Simulation summary

According to r2SCAN+rVV10//rev-vdW-DF2, the reaction NH3* → NH2* + H* on Ru(0001) precovered with 1.3 dmbd per nm² (1.59 nm² cell, dmbd: 2,3-dimethylbutadiene) (remark: the same calculation in rev-vdW-DF2 missed its lab check on clean surfaces' barriers) has a forward activation barrier from the adsorbed reactant of 1.23 eV and a reverse activation barrier from the separately adsorbed products of 1.49 eV.
According to harmonic transition-state theory on RPBE//rev-vdW-DF2, Al–amidinate cleavage on Al/Sc-terminated Al3Sc(111) (Al(CH3CH(CH2)CH3)2(Me-amd)* → Al(CH3CH(CH2)CH3)2* + Me-amd*) (Me-amd: N,N'-dimethylacetamidinate) (remark: the reactant is unbound in this method, so this means little) has a base-10 logarithm of the forward reaction rate constant in s⁻¹ at 200 °C of 8.9, a base-10 logarithm of the forward reaction rate constant in s⁻¹ at 300 °C of 9.5 and a base-10 logarithm of the forward reaction rate constant in s⁻¹ at 400 °C of 10.0.
According to DD-PBE0 on HSE06 geometries, an O monovacancy complexed with a Mg atom occupying an Al lattice site in corundum (Al2O3) (charge 0, spin 1/2, about C1 symmetry, nucleus: Al with 5 O at 1.84 to 1.96 Å, with the most spin) has a ²⁷Al quadrupolar coupling constant of 5.85 MHz and a Voronoi spin population of the atom of 0.255 electrons.
At the HSE06 on r2SCAN geometries level, an O atom (bonded to 2 Ga and 1 Zn; 3.61 Å from the defect) at interstitial H (charge -1; as a hydroxyl; nearest metals Ga at 2.2 Å, Ga at 2.5 Å, Ga at 2.7 Å, Zn at 2.8 Å and In at 3.0 Å) in amorphous InGaZnO4 (remark: such values missed their lab check; a learned potential made the glass; metals trap two of the electrons, and in HSE06 such forms are almost never as stable as charge +1; includes a lasting rearrangement of the glass; the sign means little, as η is near 1) shows a C_Q (e²qQ/h) of ¹⁷O of 4.12 MHz.
According to harmonic transition-state theory on optB88-vdW//rev-vdW-DF2, the reaction Al(CH3)2F* → Al(CH3)2* + F* on Mo(110) (remark: the same calculation in rev-vdW-DF2 missed its lab check on barriers) has a log₁₀(k_−1/s⁻¹), reverse step, per site with θ = 1 for each reacting adsorbate, T = 300 °C of 11.5 and a log10 of the reaction probability per gas-surface collision at 300 °C of 0.0.
According to ωB97M-V//ωB97X-D3(BJ), the gas-phase dissociative electron attachment e⁻ + IrCp(PMe3) → IrCp⁻ + PMe3 (remark: not checked against measurements) has a 0 K thermochemical limit for the reaction of 1.77 eV.
At the rev-vdW-DF2//r2SCAN+rVV10 level, MeSO3H adsorbed on 4H-SiC(0001), with one OH on each top Si atom (coverage 1.02 per nm², intact) (remark: not checked against measurements; an idealized termination) shows an adsorption energy (negative if bound) of -0.71 eV.
According to HSE06-D3//r2SCAN+rVV10, AlCl3 on the bare MgO(100) surface (coverage 0.71 × 10¹⁴ cm⁻², molecular state) (remark: not checked against measurements) has an adsorption energy per half Al2Cl6 molecule consumed, free Al2Cl6 as reference of -2.54 eV.
At the RPBE on rescaled r2SCAN geometries level, a free-standing 0.93 nm thick (100) film of Mo3Al [Pm-3n] (7 atomic layers, both faces Al/Mo-terminated, 300 K, current along the more conductive in-plane <100> axis) (remark: not checked against measurements) shows a conductance per unit width in the ballistic limit of 7.63 G₀/nm, a ballistic conductance per unit area of 0.632 ×10¹⁵ S/m², an area-normalized ballistic conductance relative to bulk of 1.12 and a conductivity ratio σ/σ_bulk assuming equal, constant relaxation times of 0.868.
At the ωB97M-V/SMD//B3LYP-D4 level, the wet-etch step in which aqueous OH⁻ breaks the Ge-O bond of the SiGe oxide model GeF3-OSiH3 (associative attack at 1 molar etchant, with 3 more water molecules included explicitly) (remark: this method missed its lab check) shows a ΔE_el(separated reactants → reactant complex) of -23.2 kJ/mol, an electronic energy of the first intermediate (adduct) relative to the separated reactants of -201.2 kJ/mol, an electronic energy of the second transition state (formation of the Ge–O bond) with respect to the isolated reactants of -186.5 kJ/mol, an electronic energy of the addition intermediate Int2 relative to the separated-reactant asymptote of -210.7 kJ/mol, an E(TS3) − E(separated reactants) for the step with 2 H transfers of -174.8 kJ/mol and an electronic energy of the third intermediate (an adduct) with respect to the isolated reactants of -190.1 kJ/mol.
At the rev-vdW-DF2 on r2SCAN+rVV10 geometries level, the reaction B-C + NH3 → B-NH2 + H-C of one molecule with one B-C bond in H-containing amorphous SiBCN (8 at.% H, simulated as Si28B24N54C8H10) (single typical site: bond length 1.55 Å, B under attack with 2 N and 1 C neighbors, departing C with 2 B and 2 Si neighbors at 99°, 111° and 118° to the bond) (remark: barely checked against measurements; the glass is a bond-switching model; other bonds change too; this glass's gap and easiest reactions may be those of defects; probably about 0.2 eV too low, to judge by coupled cluster on molecules; includes the molecule's move from another atom, where it may react more easily) shows a barrier height from the molecule's lowest-energy configuration adjacent to the bond of 2.91 eV.
At the r2SCAN-D4//ωB97X-D3(BJ) level, gaseous InO2⁺ (singlet, cation of: indium dioxide) (remark: a ground state's spin is unsure) shows an electronic energy difference (triplet minus singlet) of -0.02 eV.